Computed values

Q: What does PBEsol+DMFT give for a neutral Si vacancy in ruthenium aluminum silicide RuAl6Si2 in P31m, no. 157 (cell size N_atoms = 27)?
A: The maximum dynamically screened moment of a d shell in the paramagnetic state is 0.055 Bohr magnetons and the maximum instantaneous local moment of a d shell is 1.345 Bohr magnetons.

Q: What does PBEsol+DMFT give for the (10-10) surface of CoIn8 in P-62m (6.7 Å film)?
A: The maximum dynamically screened moment of a d shell in the paramagnetic state is 0.432 Bohr magnetons, the maximum instantaneous local moment of a d shell is 1.442 Bohr magnetons and the quasiparticle mass renormalisation is 1.295.

Task: estimate the PBEsol+DMFT result for Br on the Cl site (3-fold site) in sodium manganese chloride Na2Mn3Cl8 in R-3m, no. 166 (1 in every 16 substituted).
Answer: maximum dynamically screened moment of a d shell in the paramagnetic state 4.876 Bohr magnetons and maximum instantaneous local moment of a d shell 4.888 Bohr magnetons

Q: What does PBEsol+DMFT give for intermetallic Mn2Pd6Ag in C2/m, no. 12 (remark: not the ground state)?
A: The maximum dynamically screened moment of a d shell in the paramagnetic state is 4.138 Bohr magnetons and the maximum instantaneous local moment of a d shell is 4.210 Bohr magnetons.

Task: estimate the PBEsol+DMFT result for the cesium cobalt sulfide CsCo2S2 in I4/mmm, no. 139.
Answer: maximum dynamically screened moment of a d shell in the paramagnetic state 0.498 Bohr magnetons, maximum instantaneous local moment of a d shell 1.536 Bohr magnetons and quasiparticle mass renormalisation 1.669

Task: estimate the PBEsol+DMFT result for a (100) film of Sc4TiAs5 (about 8 Å thick ({310} on the underlying cubic axes), with Hf for the outermost Sc).
Answer: maximum dynamically screened moment of a d shell in the paramagnetic state 0.216 Bohr magnetons, maximum instantaneous local moment of a d shell 1.606 Bohr magnetons and quasiparticle mass renormalisation 1.104

Task: estimate the PBEsol+DMFT result for the (11-20) surface of TiVN in P3m1 (7.2 Å film).
Answer: maximum dynamically screened moment of a d shell in the paramagnetic state 1.016 Bohr magnetons, maximum instantaneous local moment of a d shell 2.106 Bohr magnetons and quasiparticle mass renormalisation 1.758

Q: What does PBEsol+DMFT give for the vanadium selenide V2Se3 in P-1, no. 2 (remark: not the ground state)?
A: The maximum dynamically screened moment of a d shell in the paramagnetic state is 2.319 Bohr magnetons, the maximum instantaneous local moment of a d shell is 2.658 Bohr magnetons and the quasiparticle mass renormalisation is 3.452.

Q: What does PBEsol+DMFT give for a neutral Cr vacancy in rubidium chromium fluoride Rb2CrF5 in P4/mmm, no. 123 (cell size N_atoms = 32)?
A: The maximum dynamically screened moment of a d shell in the paramagnetic state is 2.882 Bohr magnetons and the maximum instantaneous local moment of a d shell is 3.022 Bohr magnetons.

Q: What does PBEsol+DMFT give for intermetallic Fe16Al15Pt in Fm-3m, no. 225?
A: The maximum dynamically screened moment of a d shell in the paramagnetic state is 0.651 Bohr magnetons and the maximum instantaneous local moment of a d shell is 1.759 Bohr magnetons.

Q: What does PBEsol+DMFT give for MnRuCoSi in F-43m?
A: The maximum dynamically screened moment of a d shell in the paramagnetic state is 3.297 Bohr magnetons and the maximum instantaneous local moment of a d shell is 3.506 Bohr magnetons.

Task: estimate the PBEsol+DMFT result for intermetallic Co2ZnAl3 in P4/mmm, no. 123.
Answer: maximum dynamically screened moment of a d shell in the paramagnetic state 0.255 Bohr magnetons, maximum instantaneous local moment of a d shell 1.326 Bohr magnetons and quasiparticle mass renormalisation 1.507

Task: estimate the PBEsol+DMFT result for vanadium on the Cr site in intermetallic CrRhNi2 in P4/mmm, no. 123 (1 in every 8 substituted).
Answer: maximum dynamically screened moment of a d shell in the paramagnetic state 2.117 Bohr magnetons and maximum instantaneous local moment of a d shell 2.848 Bohr magnetons

Task: estimate the PBEsol+DMFT result for the hafnium vanadium sulfide Hf3V2S10 in C2/m, no. 12.
Answer: maximum dynamically screened moment of a d shell in the paramagnetic state 0.831 Bohr magnetons, maximum instantaneous local moment of a d shell 1.890 Bohr magnetons and quasiparticle mass renormalisation 1.656

Q: What does PBEsol+DMFT give for a neutral Se vacancy (site 3 of 3) in VW3S5Se3 in P3m1, no. 156 (cell size N_atoms = 36)?
A: The maximum dynamically screened moment of a d shell in the paramagnetic state is 0.520 Bohr magnetons and the maximum instantaneous local moment of a d shell is 1.842 Bohr magnetons.

Task: estimate the PBEsol+DMFT result for the hafnium niobium vanadium nitride HfNb3V2N6 in P3m1, no. 156.
Answer: maximum dynamically screened moment of a d shell in the paramagnetic state 0.167 Bohr magnetons and maximum instantaneous local moment of a d shell 1.717 Bohr magnetons

Task: estimate the PBEsol+DMFT result for intermetallic Fe2Pt3 in Fdd2, no. 43.
Answer: maximum dynamically screened moment of a d shell in the paramagnetic state 2.804 Bohr magnetons and maximum instantaneous local moment of a d shell 2.972 Bohr magnetons

Q: What does PBEsol+DMFT give for the intermetallic VCo3Ni3 (0001) surface in P63/m, no. 176 (t_film = 10.0 Å)?
A: The maximum dynamically screened moment of a d shell in the paramagnetic state is 0.886 Bohr magnetons, the maximum instantaneous local moment of a d shell is 2.191 Bohr magnetons and the quasiparticle mass renormalisation is 2.227.

Task: estimate the PBEsol+DMFT result for the titanium chromium aluminum carbide Ti4CrAlC2 in P-6m2, no. 187.
Answer: maximum dynamically screened moment of a d shell in the paramagnetic state 3.745 Bohr magnetons and maximum instantaneous local moment of a d shell 3.961 Bohr magnetons

Q: What does PBEsol+DMFT give for B on the Li site in ilmenite-type lithium niobate (12.5% B doping)?
A: The maximum dynamically screened moment of a d shell in the paramagnetic state is 0.742 Bohr magnetons and the maximum instantaneous local moment of a d shell is 1.554 Bohr magnetons.

Q: What does PBEsol+DMFT give for the (11-20) surface of MoRuGe in P-6m2 (6.3 Å film)?
A: The maximum dynamically screened moment of a d shell in the paramagnetic state is 0.262 Bohr magnetons, the maximum instantaneous local moment of a d shell is 1.834 Bohr magnetons and the quasiparticle mass renormalisation is 1.193.

Q: What does PBEsol+DMFT give for Ni on the Li site in lithium barium ruthenium oxide LiBa2RuO6 in Fm-3m, no. 225 (1 in every 4 substituted)?
A: The maximum dynamically screened moment of a d shell in the paramagnetic state is 1.775 Bohr magnetons and the maximum instantaneous local moment of a d shell is 1.848 Bohr magnetons.

Q: What does PBEsol+DMFT give for a (010)-oriented film of intermetallic MgNi5 (t ≈ 11 Å, outermost Ni atoms replaced with Au)?
A: The maximum dynamically screened moment of a d shell in the paramagnetic state is 0.270 Bohr magnetons, the maximum instantaneous local moment of a d shell is 1.003 Bohr magnetons and the quasiparticle mass renormalisation is 1.955.

Task: estimate the PBEsol+DMFT result for the niobium tungsten oxide NbWO4 in I41md, no. 109.
Answer: maximum dynamically screened moment of a d shell in the paramagnetic state 0.100 Bohr magnetons, maximum instantaneous local moment of a d shell 1.432 Bohr magnetons and quasiparticle mass renormalisation 1.044

Task: estimate the PBEsol+DMFT result for Cr on the vanadium site in VTaSi2As2 in P4mm, no. 99 (1 in every 4 substituted).
Answer: maximum dynamically screened moment of a d shell in the paramagnetic state 0.756 Bohr magnetons and maximum instantaneous local moment of a d shell 2.031 Bohr magnetons

Task: estimate the PBEsol+DMFT result for the titanium chromium aluminum nitride Ti4CrAlN2 in P-6m2, no. 187.
Answer: maximum dynamically screened moment of a d shell in the paramagnetic state 3.725 Bohr magnetons and maximum instantaneous local moment of a d shell 3.952 Bohr magnetons

Task: estimate the PBEsol+DMFT result for NbS2H in R3m.
Answer: maximum dynamically screened moment of a d shell in the paramagnetic state 0.000 Bohr magnetons and maximum instantaneous local moment of a d shell 1.641 Bohr magnetons

Task: estimate the PBEsol+DMFT result for a neutral Ti vacancy (site 1 of 5) in CrTi5C2N4 in P1, no. 1 (cell size N_atoms = 24).
Answer: maximum dynamically screened moment of a d shell in the paramagnetic state 2.330 Bohr magnetons and maximum instantaneous local moment of a d shell 2.759 Bohr magnetons

Q: What does PBEsol+DMFT give for the (0001) surface plane of titanium aluminum oxide Ti6Al2O in P-3m1, no. 164 (t_film = 4.6 Å)?
A: The maximum dynamically screened moment of a d shell in the paramagnetic state is 0.396 Bohr magnetons, the maximum instantaneous local moment of a d shell is 1.690 Bohr magnetons and the quasiparticle mass renormalisation is 1.358.

Task: estimate the PBEsol+DMFT result for the tantalum tungsten titanium carbide Ta2WTiC4 in I-4m2, no. 119.
Answer: maximum dynamically screened moment of a d shell in the paramagnetic state 0.047 Bohr magnetons, maximum instantaneous local moment of a d shell 1.518 Bohr magnetons and quasiparticle mass renormalisation 1.025

Q: What does PBEsol+DMFT give for the (010) surface of CrPdAs in Pnma (5.7 Å film)?
A: The maximum dynamically screened moment of a d shell in the paramagnetic state is 4.334 Bohr magnetons and the maximum instantaneous local moment of a d shell is 4.422 Bohr magnetons.

Task: estimate the PBEsol+DMFT result for copper molybdate-III (remark: not the ground state).
Answer: maximum dynamically screened moment of a d shell in the paramagnetic state 0.877 Bohr magnetons and maximum instantaneous local moment of a d shell 0.966 Bohr magnetons